Calculated properties

Q: What does r2SCAN+rVV10 give for Sr(OH)$_{2}$·H$_{2}$O (Pmc2$_{1}$, #26)?
A: The E$_{exf}$ (unrelaxed layer) is 171.3 meV Å⁻², the stacking period per layer in the parent crystal is 6.12 Å and the min. interlayer contact length is 1.63 Å.

Q: What does DFT-r2SCAN give for a neutral Cu vacancy in Sr3Cu2Cd2As4 (P-3m1) (Cu-rich)?
A: The E$_{f}$ is -0.08 eV.